We ran r²SCAN with HSE06 band edges on interstitial H in orthorhombic LaGaO3 (space group Pnma) (in the growth that favours it most) and found that its E_f(q = +1, EF = E_VBM) is -1.17 eV and its E_f(q = -1, EF = E_VBM) is 7.16 eV. We ran r²SCAN with HSE06 band edges on interstitial N in Mg4TiN4 (space group P-1) (in the growth that favours it most) (remark: further charges may be stable) and found that its E_f(q = -3, EF = E_VBM) is 10.28 eV. When Hᵢ in Li₃TlTiS₄ (space group P4̄3m) (at the defect's most favorable μ limit) is calculated with r²SCAN+rVV10 with HSE06 band edges, the E_f(q = +1, EF = E_VBM) is -0.29 eV, the E_f(q = 0, EF = E_VBM) is 2.15 eV and the E_f(q = -1, EF = E_VBM) is 4.37 eV. When C_{As} in chalcopyrite BeSiAs₂ (at the defect's most favorable μ limit) is calculated with r²SCAN with HSE06 band edges, the E_f(q = 0, EF = E_VBM) is 2.37 eV and the E_f(q = -1, EF = E_VBM) is 2.42 eV. When V_{Cd} in HgCd₃Se₄ (space group Pmn2₁) (4b site (0.25, 0.67, 0.0), under growth conditions most favorable to the defect) is calculated with r²SCAN+rVV10 with HSE06 band edges, the E_f(q = +4, EF = E_VBM) is 1.84 eV, the E_f(q = +3, EF = E_VBM) is 1.47 eV, the E_f(q = +2, EF = E_VBM) is 1.31 eV, the E_f(q = +1, EF = E_VBM) is 2.30 eV, the E_f(q = 0, EF = E_VBM) is 1.80 eV and the E_f(q = -1, EF = E_VBM) is 2.22 eV. We ran r²SCAN with HSE06 band edges on V_{O} in Ti₃SnO₇ (space group P2₁/m) (lattice site 2e (0.34, 0.25, 0.45), growth environment where the defect forms most readily) (remark: further charges may be stable; By its imaginary polar vibration the perfect crystal would distort at 0 K, and these numbers are for the undistorted form) and found that its E_f(q = +2, EF = E_VBM) is -2.25 eV, its E_f(q = +1, EF = E_VBM) is -0.17 eV and its E_f(q = 0, EF = E_VBM) is 1.67 eV. When Cuᵢ in open-framework elemental silicon (Si24) (at the defect's most favorable μ limit) is calculated with r²SCAN with HSE06 band edges, the E_f(q = +1, EF = E_VBM) is 0.58 eV, the E_f(q = 0, EF = E_VBM) is 1.58 eV and the E_f(q = -1, EF = E_VBM) is 2.97 eV. When P on Si's site in Cu2ZnSiS4 (space group Pmn21) (in the growth that favours it most) is calculated with r²SCAN with HSE06 band edges, the E_f(q = +1, EF = E_VBM) is 0.08 eV, the E_f(q = 0, EF = E_VBM) is 1.57 eV and the E_f(q = -1, EF = E_VBM) is 3.27 eV.